r2SCAN with HSE06 band edges run on hexagonal gallium(III) iodate (P6₃, no. 173), O monovacancy (V_O), 6c site at fractional coordinates (0.05, 0.22, 0.89), chemical potentials from the compound's predicted decomposition products (remark: further charges may be stable) finished: formation energy with Fermi level in mid gap = 1.17 eV
r2SCAN+rVV10 with HSE06 band edges run on monoclinic Cs₂Ba₃Cu₂Sb₂S₁₀ (C2/m, no. 12), S-site Br (Br_S), Wyckoff site 8j, x = 0.17, y = 0.26, z = 0.23, optimal growth conditions for forming the defect (remark: further charges may be stable) finished: formation energy with Fermi level at valence band top (charge +1) = 0.26 eV, formation energy with Fermi level at valence band top (charge -1) = 2.14 eV
r2SCAN run on monoclinic Ba₂AlSn₂ (C2/m, no. 12), neutral Sn monovacancy (V_Sn), Wyckoff position 4i (0.35, 0, 0.36), Sn-rich limit finished: formation energy = 1.41 eV
r2SCAN run on rhombohedral Ta₆C₃N (R3, no. 146), neutral N monovacancy (V_N), N-rich finished: unrelaxed formation energy = 2.66 eV, change of net moment = 0.0 μB
HSE06 run on orthorhombic BaSrMgAsP (Cmc2₁, no. 36), (100) slab, outermost layer BaSrMgAsP, subsurface BaSrMgAsP, from the bulk band edges finished: electron affinity = 2.39 eV
r2SCAN run on ZrCr2 (Cmcm), (001) surface, ending in Zr over Cr finished: work function = 3.90 eV
r2SCAN with HSE06 band edges run on eulytine-type BGO, O-site F (F_O), in the growth environment that most promotes this defect (remark: further charges may be stable) finished: formation energy with Fermi level in mid gap = 0.59 eV
r2SCAN with HSE06 band edges run on Si2(CN2)N2 (Aea2), In on C's site (remark: further charges may be stable) finished: unpaired electrons (charge +2) = 1, unpaired electrons (charge 0) = 1, unpaired electrons (charge -1) = 0.00
HSE06 run on 2H-WSe2 (P63/mmc), vacancy of W next to interstitial H finished: transition level above valence band (+1/0) = 0.03 eV, transition level below conduction band (+1/0) = 1.42 eV, transition level above valence band (0/-1) = 0.37 eV, transition level below conduction band (0/-1) = 1.08 eV, transition level above valence band (-1/-2) = 0.97 eV, transition level below conduction band (-1/-2) = 0.48 eV
r2SCAN+rVV10 with HSE06 band edges run on orthorhombic Cs₅Nb₂S₄Cl₉ (Immm, no. 71), Cl-site Se (Se_Cl), Wyckoff position 8l (0, 0.25, 0.13) (remark: further charges may be stable) finished: transition level above valence band (0/-1) = 1.51 eV, transition level below conduction band (0/-1) = 1.18 eV
r2SCAN with HSE06 band edges run on antiperovskite Na₃OCl, Cl-site Se (Se_Cl), in the growth environment that most promotes this defect (remark: further charges may be stable) finished: formation energy with Fermi level in mid gap = 0.14 eV
r2SCAN run on Be2Si2As3P (C2), (100) surface, ending in half a plane of As over BeSi, from the bulk band edges finished: ionization energy = 5.69 eV
HSE06 run on hexagonal RbVBr₃ (P6₃cm, no. 185), (101̄0) slab, outermost layer half a plane of Br, subsurface RbVBr, from the bulk band edges finished: electron affinity = 2.06 eV
r2SCAN+rVV10 run on monoclinic copper hydroxide fluoride (P2₁/c, no. 14), (010) slab, outermost layer CuF, subsurface OH finished: outer atoms move out from slab middle (Cu) = -0.16 Å, outer atoms move out from slab middle (F) = 0.02 Å
r2SCAN+U run on rhombohedral ZnCrF₆ (R3̄, no. 148), (0001) slab, outermost layer half a plane of Zn, subsurface 3 F, from the bulk band edges finished: ionization energy = 9.44 eV
r2SCAN+rVV10 run on orthorhombic Sr₃AlAs₃ (Cmce, no. 64), (001) slab, outermost layer Sr, subsurface 2 Sr, from the bulk band edges finished: ionization energy = 3.54 eV
r2SCAN with HSE06 band edges run on monoclinic barium trimolybdate (P2₁/c, no. 14), Mo monovacancy (V_Mo), crystallographic site 4e, x/a = 0.28, y/b = 0.14, z/c = 0.6 finished: zero phonon line (electron capture at charge -1) = 2.03 eV, relaxation energy (electron capture at charge -1) = 1.45 eV, mean phonon energy (electron capture at charge -1) = 56 meV, lower bound on the Huang Rhys factor (electron capture at charge -1) = 25.8, classical barrier to nonradiative capture (electron capture at charge -1) = 0.06 eV
r2SCAN run on Ca3Cu2Al7 (R-3m), (10-11) surface, ending in Ca over Al, Ca and Cu finished: work function = 2.81 eV
r2SCAN run on orthorhombic LaMnN₂ (Pmmn, no. 59), (100) slab, outermost layer LaMnN₂, subsurface LaMnN₂, from the bulk band edges finished: ionization energy = 2.82 eV
r2SCAN run on orthorhombic Na₄Ag₂BiP (Amm2, no. 38), neutral Na monovacancy (V_Na), 4d site (0, 0.17, 0), under Na-rich conditions finished: formation energy = 1.58 eV
r2SCAN+rVV10 run on monoclinic Tl₃TeCl₇ (Cm, no. 8) finished: formation energy = -1.00 eV/atom
HSE06 run on Y4Zr3O12 (P-1), (01-1) surface, ending in 2 O over O, from the bulk band edges finished: electron affinity = 1.60 eV
r2SCAN+U run on Co₀.₅Zn₀.₅TiO₃ (R3̄, no. 148), random substitutional alloy finished: mixing energy = 0.7 meV/atom, interaction parameter = 0.014 eV per shared site, net spin moment = 0.00 μB/atom, density = 5.07 g/cm³, volume above Vegard's law = 0.0 %
r2SCAN run on cubic Mg₃ZnO₄ (Pm3̄m, no. 221), (100) slab, outermost layer Mg₂O₂, subsurface MgZnO₂, from the bulk band edges finished: ionization energy = 4.39 eV
r2SCAN+rVV10 run on Pt3IrTe8 (C2/m) finished: layer thickness between outermost nuclei = 2.88 Å, layer strain when freed = -2.9 %, layer spacing in the crystal = 5.31 Å, shortest contact between layers = 3.46 Å
r2SCAN run on CrGa4 (Im-3m), (110) surface, ending in 2 Ga over CrGa2 finished: work function = 3.44 eV
r2SCAN with HSE06 band edges run on orthorhombic strontium titanium oxide (Imma, no. 74), native Ti interstitial (Tiᵢ) (remark: further charges may be stable; By its imaginary polar vibration the perfect crystal would distort at 0 K, and these numbers are for the undistorted form) finished: emission width at 300 K (hole capture at charge +3) = 0.53 eV
r2SCAN+rVV10 run on orthorhombic PtVTe₅ (Cmcm, no. 63) finished: formation energy = -0.31 eV/atom
r2SCAN run on Ni3P-type Ta₃Ge, isolated Ir impurity (remark: it replaces Ge; with a chemical potential of -1.24 eV for the replaced atom) finished: heat of solution from its element = -1.08 eV
r2SCAN+rVV10 run on trigonal GST-225, (011̄1) slab, outermost layer half a plane of Te, subsurface Te and Sb finished: surface energy = 0.46 J/m2
DD-RSH-CAM run on rhombohedral Re₆Se₇I₄ (R3c, no. 161), I-site F (F_I), Wyckoff position 18b at (0.07, 0.4, 0.95) finished: transition level above valence band (0/-1) = 2.33 eV, transition level below conduction band (0/-1) = 0.55 eV
PBE0 run on cubic calcium difluoride (Fm3̄m, no. 225), Y-H pair (Y_Ca–Hᵢ) (remark: the host may rearrange around Y_Ca–H_i(-2); the host may rearrange around Y_Ca(-1)) finished: binding energy (positive if they attract) (Y_Ca(-1) + H_i(-1) → Y_Ca–H_i(-2)) = -0.07 eV